Relaxed structures from a DFT study of these cases:
- H2 adsorbed on β-Si3N4(0001) with 6.0 OH and 6.0 NH per nm², carrying the product of O-H* + Mo(C6H6)2 → O-Mo(C6H6)(C6H6·H)*
- the reaction Mo(C6H6)(C6H6·H)* + H2 → Mo(C6H6·H)(H2)* + C6H6 (with the co-reactant's H-H bond parted) on β-Si3N4(0001) with 6.0 OH and 6.0 NH per nm², carrying the product of O-H* + Mo(C6H6)2 → O-Mo(C6H6)(C6H6·H)*
- the reaction Mo(C6H6)(C6H6·H)* + H2 → MoH(C6H6)* + C6H6·H2 on β-Si3N4(0001) with 6.0 OH and 6.0 NH per nm², carrying the product of O-H* + Mo(C6H6)2 → O-Mo(C6H6)(C6H6·H)*
- the reaction Mo(C6H6)(C6H6·H)* + H2 → MoH(C6H6)(C6H6·H)* + H* (with that H on an atom that held the fragment) on β-Si3N4(0001) with 6.0 OH and 6.0 NH per nm², carrying the product of O-H* + Mo(C6H6)2 → O-Mo(C6H6)(C6H6·H)*

They can include metastable forms and reference structures, such as a clean host or a free molecule. Learned potentials proposed many of the starting structures, and made any amorphous part.

A slab (C12H48MoN60O9Si45), relaxed in r2SCAN+rVV10 with the first 60 atoms held:
175
Lattice="13.1581 0 0 -6.5791 11.3953 0 0 0 30" pbc="T T F"
H 10.907 0.976 6
H 6.859 1.361 6
H 1.971 1.461 6
H 4.328 4.775 6
H 0.28 5.159 6
H 8.55 5.26 6
H -2.251 8.573 6
H 6.859 8.958 6
H 1.971 9.058 6
H 4.546 1.866 6.36
H -0.657 2.727 6.36
H 9.268 3.005 6.359
H -2.033 5.664 6.36
H 5.922 6.525 6.36
H 2.69 6.803 6.359
H 4.546 9.463 6.36
H -0.657 10.323 6.36
H -3.89 10.602 6.359
N 8.772 0 7.197
Si 10.487 0.212 7.197
Si 7.731 1.378 7.197
Si 1.52 2.207 7.197
N -0.203 2.392 7.197
N 4.609 2.426 7.197
N 8.752 2.779 7.197
N 2.193 3.798 7.197
Si 3.908 4.011 7.197
Si 1.152 5.177 7.197
Si 8.099 6.006 7.197
N -1.97 6.225 7.197
N 6.376 6.19 7.197
N 2.173 6.577 7.197
N -4.386 7.597 7.197
Si -2.672 7.809 7.197
Si 7.731 8.975 7.197
Si 1.52 9.804 7.197
N -0.203 9.989 7.197
N 4.609 10.023 7.197
N -4.406 10.375 7.197
N 4.386 0 8.649
N 10.985 1.02 8.649
N 1.97 1.372 8.649
N 6.782 1.406 8.649
Si 5.059 1.591 8.649
Si -1.152 2.42 8.649
Si 9.251 3.586 8.649
N -2.193 3.798 8.649
N 4.406 4.818 8.649
N 0.203 5.205 8.649
N 8.549 5.171 8.649
Si -1.52 5.39 8.649
Si 5.427 6.218 8.649
Si 2.672 7.384 8.649
N 4.386 7.597 8.649
N -2.173 8.617 8.649
N 1.97 8.969 8.649
N 6.782 9.003 8.649
Si 5.059 9.188 8.649
Si -1.152 10.017 8.649
Si -3.908 11.183 8.649
N 8.773 0.002 10.118
Si 10.493 0.2 10.098
Si 7.739 1.388 10.099
Si 1.505 2.205 10.101
N -0.221 2.396 10.101
N 4.613 2.407 10.1
N 8.77 2.785 10.093
N 2.191 3.796 10.126
Si 3.913 3.993 10.097
Si 1.16 5.189 10.1
Si 8.086 6.011 10.088
N -1.963 6.215 10.104
N 6.359 6.192 10.096
N 2.19 6.587 10.098
N 8.768 7.599 10.116
Si -2.668 7.805 10.127
Si 7.74 8.989 10.094
Si 1.51 9.806 10.095
N -0.218 9.989 10.102
N 4.618 10.01 10.098
N -4.396 10.389 10.099
Si 9.258 3.598 11.547
N 4.414 4.79 11.549
N 8.526 5.164 11.526
N 2.004 8.991 11.53
N 6.798 9.033 11.546
N 10.995 0.995 11.552
N 1.939 1.37 11.555
N 6.798 1.421 11.551
Si 5.077 1.573 11.559
Si -1.164 2.409 11.563
N 0.223 5.235 11.556
Si -1.501 5.405 11.573
Si 5.416 6.198 11.556
Si 2.677 7.407 11.552
N -2.194 8.593 11.598
Si 5.077 9.186 11.559
Si -1.165 9.98 11.567
Si -3.906 11.195 11.563
N -2.192 11.387 11.645
N -2.184 3.808 11.66
N 4.397 7.593 11.66
N 8.786 2.717 12.944
N -0.16 9.906 12.932
Si 10.456 0.219 13.014
Si 7.721 1.363 13.024
Si 1.535 2.215 13.021
N -0.17 2.424 12.976
N 4.557 2.436 12.962
Si 3.888 4.015 13.013
Si 1.156 5.167 13.02
Si 8.122 6.009 12.977
N -2.007 6.246 12.997
N 6.416 6.209 12.96
N 2.193 6.535 12.964
Si 7.742 8.952 12.998
Si 1.526 9.797 13.002
N 4.567 10.039 12.974
N -4.388 10.329 12.98
N 8.771 7.586 13.123
Si -2.655 7.853 13.141
N 2.19 3.799 13.161
N 2.176 11.387 13.156
H 4.101 1.812 13.626
H 9.558 2.619 13.602
H -0.469 3.153 13.624
H -2.492 5.598 13.616
H 2.974 6.432 13.612
H 6.121 6.937 13.609
H 4.072 9.415 13.613
H -3.595 10.188 13.614
H -0.711 9.597 13.74
H 8.454 4.186 14.129
H 1.903 0.406 14.177
H 11.841 1.41 14.207
H 6.017 2.085 14.159
H 5.28 5.199 14.208
H -0.568 5.787 14.19
H 1.893 8.001 14.168
H 5.998 9.544 14.171
O 10.93 1.086 14.317
O 2.048 1.361 14.318
O 6.771 1.495 14.334
O 4.367 4.88 14.315
O 8.623 5.137 14.268
O 0.17 5.161 14.323
O 6.745 8.929 14.301
O 2.064 8.953 14.297
O -2.23 8.669 14.454
H 0.139 10.57 15.057
H 8.449 7.371 15.262
H 4.473 0.119 15.38
H -2.843 5.882 15.863
C -0.158 10.623 16.088
C -4.28 7.457 16.242
C -1.609 11.002 16.196
H 0.667 8.56 16.454
H 0.496 11.384 16.539
C -3.186 6.616 16.576
Mo -2.405 8.777 16.772
H 7.619 9.133 16.759
C -0.059 9.296 16.776
C -4.707 8.51 17.052
C -2.204 10.984 17.447
H 3.457 0.12 17.668
C -2.531 6.756 17.812
H -1.731 6.091 18.105
C -0.572 9.237 18.068
C -4.047 8.651 18.304
C -1.618 10.133 18.434
C -3.039 7.735 18.702
H -0.277 8.467 18.77
H -4.333 9.449 18.977
H -2.02 10.117 19.436
H -2.548 7.878 19.656

A slab (C12H48MoN60O9Si45), relaxed in r2SCAN+rVV10 with the first 60 atoms held:
175
Lattice="13.1581 0 0 -6.5791 11.3953 0 0 0 30" pbc="T T F"
H 10.907 0.976 6
H 6.859 1.361 6
H 1.971 1.461 6
H 4.328 4.775 6
H 0.28 5.159 6
H 8.55 5.26 6
H -2.251 8.573 6
H 6.859 8.958 6
H 1.971 9.058 6
H 4.546 1.866 6.36
H -0.657 2.727 6.36
H 9.268 3.005 6.359
H -2.033 5.664 6.36
H 5.922 6.525 6.36
H 2.69 6.803 6.359
H 4.546 9.463 6.36
H -0.657 10.323 6.36
H -3.89 10.602 6.359
N 8.772 0 7.197
Si 10.487 0.212 7.197
Si 7.731 1.378 7.197
Si 1.52 2.207 7.197
N -0.203 2.392 7.197
N 4.609 2.426 7.197
N 8.752 2.779 7.197
N 2.193 3.798 7.197
Si 3.908 4.011 7.197
Si 1.152 5.177 7.197
Si 8.099 6.006 7.197
N -1.97 6.225 7.197
N 6.376 6.19 7.197
N 2.173 6.577 7.197
N -4.386 7.597 7.197
Si -2.672 7.809 7.197
Si 7.731 8.975 7.197
Si 1.52 9.804 7.197
N -0.203 9.989 7.197
N 4.609 10.023 7.197
N -4.406 10.375 7.197
N 4.386 0 8.649
N 10.985 1.02 8.649
N 1.97 1.372 8.649
N 6.782 1.406 8.649
Si 5.059 1.591 8.649
Si -1.152 2.42 8.649
Si 9.251 3.586 8.649
N -2.193 3.798 8.649
N 4.406 4.818 8.649
N 0.203 5.205 8.649
N 8.549 5.171 8.649
Si -1.52 5.39 8.649
Si 5.427 6.218 8.649
Si 2.672 7.384 8.649
N 4.386 7.597 8.649
N -2.173 8.617 8.649
N 1.97 8.969 8.649
N 6.782 9.003 8.649
Si 5.059 9.188 8.649
Si -1.152 10.017 8.649
Si -3.908 11.183 8.649
N 8.774 0.003 10.119
Si 10.494 0.2 10.098
Si 7.738 1.389 10.1
Si 1.504 2.208 10.099
N -0.221 2.399 10.1
N 4.614 2.406 10.102
N 8.767 2.787 10.094
N 2.192 3.798 10.125
Si 3.914 3.993 10.098
Si 1.161 5.191 10.099
Si 8.083 6.008 10.092
N -1.965 6.213 10.101
N 6.357 6.192 10.099
N 2.189 6.589 10.099
N 8.767 7.596 10.116
Si -2.671 7.802 10.111
Si 7.738 8.987 10.097
Si 1.511 9.806 10.097
N -0.218 9.991 10.103
N 4.618 10.008 10.099
N -4.398 10.388 10.098
N 8.522 5.166 11.536
N 1.995 8.991 11.537
N 6.798 9.027 11.55
N 11 0.994 11.551
N 1.936 1.373 11.552
N 6.799 1.422 11.554
Si 5.079 1.575 11.564
Si -1.165 2.41 11.561
Si 9.252 3.599 11.552
N 4.414 4.789 11.551
N 0.222 5.236 11.553
Si -1.501 5.399 11.565
Si 5.414 6.197 11.56
Si 2.674 7.408 11.557
N -2.193 8.597 11.571
Si 5.077 9.184 11.562
Si -1.164 9.988 11.569
Si -3.912 11.197 11.56
N -2.188 3.807 11.658
N 4.395 7.593 11.663
N -2.197 11.389 11.651
N 8.779 2.718 12.949
N -0.152 9.953 12.932
Si 10.469 0.22 13.016
Si 7.728 1.354 13.025
Si 1.532 2.219 13.016
N -0.171 2.432 12.971
N 4.562 2.438 12.967
Si 3.889 4.016 13.017
Si 1.155 5.167 13.018
Si 8.115 6.006 12.995
N -2.012 6.245 12.986
N 6.41 6.204 12.969
N 2.19 6.535 12.965
Si 7.734 8.948 13.01
Si 1.53 9.808 13.008
N 4.573 10.038 12.975
N -4.397 10.328 12.976
N 8.764 7.583 13.136
Si -2.677 7.843 13.075
N 2.19 3.8 13.161
N 2.193 11.389 13.153
H 4.103 1.817 13.632
H 9.549 2.626 13.611
H -0.473 3.154 13.624
H -2.519 5.606 13.599
H 2.962 6.446 13.625
H 6.113 6.932 13.619
H 4.088 9.416 13.623
H -3.601 10.193 13.604
H -0.682 9.773 13.783
H 1.893 0.402 14.143
H -0.594 5.766 14.148
H 11.85 1.409 14.222
H 6.043 2.045 14.211
H 8.463 4.199 14.177
H 5.275 5.197 14.22
H 1.848 8.027 14.228
H 6.014 9.546 14.22
O 10.938 1.086 14.32
O 2.037 1.355 14.307
O 6.792 1.441 14.35
O 4.362 4.879 14.321
O 0.158 5.163 14.313
O 8.638 5.151 14.287
O 6.751 8.918 14.32
O 2.038 8.976 14.323
O -2.237 8.709 14.352
H 4.56 0.115 14.918
H 0.212 10.53 15.575
H -2.397 6.32 15.728
H 8.396 7.232 15.678
C -1.848 11.375 15.986
C -0.645 10.447 16.226
H 4.958 0.96 16.428
Mo -2.141 8.962 16.422
H -4.069 11.1 16.353
C -2.79 6.92 16.543
C 8.971 7.242 16.592
C -3.087 10.794 16.69
C -0.494 9.967 17.557
H -1.038 6.743 17.83
C -2.067 7.085 17.786
C 8.343 7.512 17.781
H 7.288 7.763 17.769
H 0.435 9.499 17.861
C -2.884 10.339 18.032
C -1.593 9.967 18.446
H -3.724 10.146 18.689
C -2.795 7.15 19.015
C -4.138 7.385 19.026
H -1.482 9.488 19.41
H -2.254 7.023 19.947
H 8.471 7.463 19.955

A slab (C12H50MoN60O9Si45), relaxed in r2SCAN+rVV10 with the first 60 atoms held:
177
Lattice="13.1581 0 0 -6.5791 11.3953 0 0 0 30" pbc="T T F"
H 10.907 0.976 6
H 6.859 1.361 6
H 1.971 1.461 6
H 4.328 4.775 6
H 0.28 5.159 6
H 8.55 5.26 6
H -2.251 8.573 6
H 6.859 8.958 6
H 1.971 9.058 6
H 4.546 1.866 6.36
H -0.657 2.727 6.36
H 9.268 3.005 6.359
H -2.033 5.664 6.36
H 5.922 6.525 6.36
H 2.69 6.803 6.359
H 4.546 9.463 6.36
H -0.657 10.323 6.36
H -3.89 10.602 6.359
N 8.772 0 7.197
Si 10.487 0.212 7.197
Si 7.731 1.378 7.197
Si 1.52 2.207 7.197
N -0.203 2.392 7.197
N 4.609 2.426 7.197
N 8.752 2.779 7.197
N 2.193 3.798 7.197
Si 3.908 4.011 7.197
Si 1.152 5.177 7.197
Si 8.099 6.006 7.197
N -1.97 6.225 7.197
N 6.376 6.19 7.197
N 2.173 6.577 7.197
N -4.386 7.597 7.197
Si -2.672 7.809 7.197
Si 7.731 8.975 7.197
Si 1.52 9.804 7.197
N -0.203 9.989 7.197
N 4.609 10.023 7.197
N -4.406 10.375 7.197
N 4.386 0 8.649
N 10.985 1.02 8.649
N 1.97 1.372 8.649
N 6.782 1.406 8.649
Si 5.059 1.591 8.649
Si -1.152 2.42 8.649
Si 9.251 3.586 8.649
N -2.193 3.798 8.649
N 4.406 4.818 8.649
N 0.203 5.205 8.649
N 8.549 5.171 8.649
Si -1.52 5.39 8.649
Si 5.427 6.218 8.649
Si 2.672 7.384 8.649
N 4.386 7.597 8.649
N -2.173 8.617 8.649
N 1.97 8.969 8.649
N 6.782 9.003 8.649
Si 5.059 9.188 8.649
Si -1.152 10.017 8.649
Si -3.908 11.183 8.649
N 8.773 0.004 10.118
Si 10.492 0.2 10.098
Si 7.737 1.391 10.102
Si 1.505 2.21 10.098
N -0.22 2.401 10.099
N 4.614 2.405 10.103
N 8.765 2.792 10.099
N 2.193 3.799 10.122
Si 3.915 3.993 10.099
Si 1.161 5.19 10.098
Si 8.082 6.006 10.097
N -1.967 6.21 10.1
N 6.357 6.191 10.101
N 2.187 6.59 10.1
N 8.768 7.595 10.121
Si -2.67 7.798 10.101
Si 7.738 8.987 10.096
Si 1.51 9.808 10.097
N -0.219 9.99 10.101
N 4.616 10.007 10.099
N -4.398 10.389 10.098
N 11.003 0.995 11.549
N 0.219 5.23 11.55
N 8.521 5.172 11.549
N 1.985 8.989 11.539
N 6.797 9.022 11.547
N 1.939 1.377 11.551
N 6.799 1.427 11.555
Si 5.079 1.577 11.569
Si -1.165 2.41 11.56
Si 9.244 3.599 11.563
N 4.416 4.788 11.552
Si -1.502 5.391 11.563
Si 5.413 6.197 11.563
Si 2.669 7.408 11.559
N -2.186 8.597 11.554
Si 5.076 9.182 11.56
Si -1.161 9.995 11.567
Si -3.915 11.202 11.56
N -2.194 3.803 11.662
N 4.391 7.592 11.663
N -2.198 11.389 11.658
N -0.137 9.986 12.921
Si 10.477 0.224 13.017
Si 7.725 1.345 13.029
Si 1.532 2.22 13.015
N -0.171 2.429 12.968
N 4.562 2.439 12.971
N 8.761 2.726 12.966
Si 3.889 4.015 13.019
Si 1.153 5.164 13.015
Si 8.113 6.011 13.01
N -2.019 6.246 12.971
N 6.409 6.21 12.972
N 2.182 6.535 12.964
Si -2.688 7.829 13.024
Si 7.725 8.957 13.013
Si 1.541 9.816 13.009
N 4.574 10.038 12.973
N -4.414 10.335 12.966
N 8.786 0 13.146
N 2.189 3.801 13.152
N 8.763 7.594 13.16
H 4.124 1.815 13.648
H 9.533 2.631 13.625
H -0.472 3.151 13.622
H -2.493 5.617 13.619
H 2.947 6.454 13.632
H 6.104 6.933 13.623
H 4.08 9.419 13.618
H -3.649 10.268 13.636
H -0.629 10.114 13.797
H 11.862 1.414 14.216
H 8.459 4.227 14.229
H 5.268 5.194 14.236
H -0.559 5.785 14.21
H 5.985 9.547 14.185
H 1.844 0.438 14.258
O 10.951 1.089 14.318
O 2.035 1.388 14.327
H 6.046 1.98 14.28
O 4.352 4.882 14.323
O 0.164 5.143 14.316
O 8.637 5.18 14.319
H 1.836 8.047 14.258
O -2.155 8.715 14.278
O 6.724 8.922 14.306
O 2.058 8.99 14.323
O 6.785 1.358 14.356
H -2.675 8.81 15.115
H 4.275 0.126 15.357
H 8.095 7.49 15.773
H -3.789 9.571 15.979
H -0.765 9.771 16.238
C 4.477 0.18 16.429
H 5.113 1.066 16.589
H -2.981 6.425 16.595
H 2.332 0.749 16.756
C 8.363 7.597 16.814
C -1.461 10.289 16.889
C 3.176 0.229 17.191
H 6.663 8.881 17.235
C -3.573 7.043 17.257
C 7.564 8.436 17.631
Mo -3.473 9.309 17.652
C -1.387 10.028 18.262
C 3.185 0.009 18.571
C -3.167 7.272 18.595
H -0.681 9.31 18.662
H -2.26 6.824 18.978
C 7.956 8.644 18.974
C -2.349 10.614 19.131
H 2.367 0.332 19.204
C -4.03 8.004 19.456
H 7.345 9.24 19.638
H -2.329 10.405 20.192
H -3.698 8.219 20.465
